First-principles data

Q: What does DFT-r2SCAN give for ordered Zr₀.₅Ti₀.₅O₂ (P2₁, #4)?
A: The shortest distance between two atoms is 1.836 Å.